DFT results

## ferroelectric orthorhombic hafnium(IV) oxide, Ti substitutional on Hf next to a Sc substitutional on Hf, charge 0, spin 1/2, about C1 symmetry, nucleus: Sc with 7 O at 2.05 to 2.38 Å, part of the defect, 2.38 Å from the atom with the most spin
HSE06 hybrid DFT results
remark: transition-metal guests' couplings missed their lab check; a lower, rearranged state exists; the electron may be partly the host's own
scandium-45 isotropic hyperfine constant: -6.76 MHz
anisotropic hyperfine constant b of ⁴⁵Sc (A∥ = a + 2b): 0.78 MHz

## hafnium zirconate (Pc, no. 7), H interstitial next to a Sc substitutional on Hf, polar orthorhombic phase, Hf and Zr in alternate (001) planes, charge +1, spin 1/2, about C1 symmetry, nucleus: Sc with 7 O at 2.05 to 2.32 Å and 1 H at 2.28 Å, part of the defect, 2.15 Å from the atom with the most spin
r²SCAN on HSE06 geometries results
remark: transition-metal guests' couplings missed their lab check
scandium-45 isotropic hyperfine constant: -17.3 MHz
anisotropic hyperfine constant b of ⁴⁵Sc (A∥ = a + 2b): -0.29 MHz

## wurtzite aluminium nitride (P63mc, no. 186), Zr substitutional on Al next to a Sc substitutional on Al, charge -1, spin 1, about Cs symmetry, nucleus: Sc with 4 N at 2.07 to 2.13 Å, part of the defect, 2.79 Å from the atom with the most spin
r²SCAN on HSE06 geometries results
remark: transition-metal guests' couplings missed their lab check; the orbital term is left out, and may be large
scandium-45 isotropic hyperfine constant: 15.6 MHz
anisotropic hyperfine constant b of ⁴⁵Sc (A∥ = a + 2b): 7.44 MHz